According to DFT (r2SCAN), a Hf4CS(101) slab [Pnma] has a surface formation energy of 1.75 J/m². At the DFT (r2SCAN) level, Ga2Cu2La2Ge4H [P1] (no spin) shows a mass density of 6.96 g cm⁻³, a cohesion energy of 3.97 eV/atom and a density of states at the Fermi energy of 0.333 per eV per atom.